Calculated properties

- MnP-type PdSi [Pnma], (100) surface, 11.1 Å film: DFT (PBEsol) mean nearest-neighbor separation 2.411 angstrom, film thickness t from the outermost nuclear positions 10.05 angstrom, shortest interatomic contact 2.365 angstrom
- CdSnS2 [R3m]: r²SCAN+D3(BJ) hole eff. mass (directional harmonic avg.) 0.922 m₀
- WPdSi [#62], (010)-oriented surface, 5.5 Å thick: DFT (PBE) DOS near E_F (about ±0.2 eV) 0.722 states/eV per atom
- SnPtSe4 [#15], 2D sheet, 2 layers thick: PBE+D3(BJ) cleavage energy 0.46 J m-2